Simulation summary

* KZrS2 in R-3m, (10-14)-oriented surface: GGA-PBE work function φ 2.76 eV